- AlMe3 adsorbed on β-Si3N4(0001) with 6.0 OH and 6.0 NH per nm², molecular adsorption, coverage 0.67 nm⁻²: r2SCAN+rVV10 (remark: not checked against measurements; the surface is metastable, as it has a lower form) binding energy relative to ½ Al2Me6(g) (negative = more stable than the free dimer) -0.62 eV
- unsupported (101) slab of rutile SnO2 (space group P42/mnm) containing 6 cation layers, with 3 adsorbed HF per face in a 27 Å² surface unit cell: r2SCAN+rVV10 (remark: not checked against measurements) layer-averaged bond length for cation layer 1 (layer 1 outermost, both faces averaged) 2.035 Å, layer-averaged bond length for cation layer 2 (layer 1 outermost, both faces averaged) 2.061 Å, layer-averaged bond length for cation layer 3 (layer 1 outermost, both faces averaged) 2.060 Å
- V_O + N near the interface of a-SiO2 on a-InGaZnO4, a-InGaZnO4 side of interface 1, d = 0.8 Å: r2SCAN meta-GGA (remark: one site in one model; the glass itself may hold the carrier; the same calculation in HSE06 missed its lab check) E_t − E_v (0/-1), a-InGaZnO4 1.38 eV
- gas-phase dissociative ionization e⁻ + ZnMe2(PH3) → ZnMe(PH3)⁺ + CH3 + 2 e⁻: ωB97M-V//ωB97X-D3(BJ) (remark: not checked against measurements) 0 K thermochemical threshold energy 8.47 eV
- InGaZnO4 in the amorphous phase, 24 Zn atoms, defect-free quenched configuration #5: LAK on r2SCAN geometries (remark: such values missed their lab check; a learned potential made the glass) absolute zinc-67 quadrupolar coupling C_Q averaged over all zinc atoms 19.8 MHz, average absolute ⁶⁷Zn NQCC (C_Q) across the 13 sites bonded to 4 O atoms 21.6 MHz, average absolute ⁶⁷Zn NQCC (C_Q) across the 10 sites bonded to 5 O atoms 18.0 MHz
- amorphous WO3 with 4.1 OH per nm² (a model of tungsten's native oxide), reaction O-H* + MoO2Cl2 → O-MoO2Cl* + HCl at a full inhibitor layer of (dimethylamino)trimethylsilane (bound by SiMe3(NMe2) + H* → SiC3H9* + C2H7N; 2.7 per nm²), 1.46 nm² cell: ωB97M-V//r2SCAN+rVV10 (remark: not checked against measurements; one patch of a glass that a learned potential made) ΔE_r for non-interacting reactants going to non-interacting products 1.34 eV
- non-crystalline In–Ga–Zn oxide with [In]:[Ga]:[Zn] = 10:1:1, In atom (bonded to 5 O and 1 H; to 6 O without the defect; 2.06 Å from the defect) at an O vacancy holding one H (charge +1; as H on metal; the missing O was bonded to 3 In; nearest metals In at 1.8 Å, In at 2.2 Å, In at 2.3 Å, In at 3.2 Å and In at 3.6 Å): LAK on r2SCAN geometries (remark: such values missed their lab check, which had only other elements; a learned potential made the glass) ¹¹⁵In NMR quadrupolar coupling parameter C_Q -150 MHz
- non-crystalline In–Ga–Zn oxide with [In]:[Ga]:[Zn] = 2:1:2, O atom (bonded to 1 In, 2 Ga and 1 Zn; 2.80 Å from the defect) at an O vacancy holding one H (charge +1; as H on metal; the missing O was bonded to 2 Ga and 1 Zn; nearest metals Ga at 1.8 Å, Zn at 2.1 Å, Ga at 2.3 Å, Zn at 2.9 Å and In at 3.2 Å): r2SCAN meta-GGA (remark: not checked against measurements; a learned potential made the glass; without the cell's charged background, about 0.2 eV higher per unit of positive charge; with the core hole its sign may differ) initial-state O 1s core-level binding energy shift relative to the O average in the defect-free film 0.79 eV, O 1s binding energy shift without final-state effects, relative to the same atom in the absence of the defect -0.10 eV
- cubic Ir (iridium) (Fm-3m), substitutional Be: r2SCAN + defect scattering theory (remark: spin-orbit coupling would change it) specific residual resistivity (dilute limit) 4.01 μΩ cm per at.%
- amorphous Ga-Zn oxide (Ga:Zn = 1:1), H atom (of a hydroxyl; nearest O at 0.970 and 2.48 Å; its O has Zn at 1.95 Å (which has 4 O), Zn at 1.95 Å (4 O), Zn at 2.35 Å (4 O)) at interstitial H (charge +1; as a hydroxyl; nearest metals Zn at 2.3 Å, Zn at 2.4 Å, Zn at 2.5 Å, Zn at 2.8 Å and Zn at 3.2 Å): LAK on r2SCAN geometries (remark: such values missed their lab check, which had only other elements; a learned potential made the glass) ²H quadrupole coupling constant C_Q 0.287 MHz, EFG asymmetry parameter η 0.04
- α-quartz SiO2 (P3221), interstitial O next to interstitial O, charge -2, atom: O with 2 Si at 1.58 to 1.75 Å, 2.4 Å from the defect: r2SCAN meta-GGA ground-state q_Bader(O) -1.59 e, Δq_Bader(O) relative to the pristine bulk 0.03 e
- isolated Co adatom on Co(0001) with 0.25 ML of Ag substituted into the surface layer: RPBE (remark: the added element's arrangement is assumed) energy change on exchange with a top-layer atom -1.214 eV
- aqueous reaction HF + H10N6Si4 (SMILES N1[SiH]2N[SiH]3N[SiH]1N[SiH](N2)N3) → H11FN6Si4 (SMILES N[SiH]1N[SiH]2N[SiH](F)N[SiH](N1)N2), 1 M in pure H2O, no dissociation, no explicit solvent waters: DLPNO-CCSD(T)/CBS//B3LYP-D4 plus ωB97M-V/SMD solvation (remark: checked against only a few measurements; the continuum hydrates HF too weakly) reaction Gibbs energy Δ_rG at 25 °C -138.2 kJ mol⁻¹
- C2 adsorbed on Ru(0001): r2SCAN+rVV10//rev-vdW-DF2 (remark: the same calculation in rev-vdW-DF2 missed its lab check) formation energy relative to CH4(g) and H2(g) 3.14 eV
- bare RuAl(110), surface Al atom (bonded to 6 Ru and 2 Al, and to Hf of the adsorbate; 0.3 Å below the adsorbate-free surface's top heavy atom) beside intact adsorbed HfCl4, coverage 1.00 per nm²: RPBE ΔSCF on r2SCAN+rVV10 geometries (remark: its lab check passed, but had no case like this; its calibration, in a metal, may not carry over; at best metastable, as a reacted form is lower) binding energy of the Al 2p3/2 photoemission line (zero at the Fermi level, calibrated using one measured line) 71.28 eV
- gas-phase fragmentation of the W(C6H6)(CO)3⁻ anion to W(C6H6)(CO)2⁻ and neutral CO: ωB97M-V//ωB97X-D3(BJ) (remark: not checked against measurements) D(0 K) 1.41 eV